Calculated properties

PET-OMAD-S (machine-learned potential) predicts that Ta3W3Ti2 in Immm has an average volume per atom of 16 Å^3/atom.
DFT (LDA) gives tetragonal Cu5MnP in P4/mmm an average volume per atom of 12 Å^3/atom.
rSCAN predicts that hexagonal V2Sc in P6/mmm (+3% (0001) biaxial strain) has an average volume per atom of 17 Å^3/atom.
DFT-r2SCAN gives CsLiCdSe2 in P2/m an average volume per atom of 29 Å^3/atom.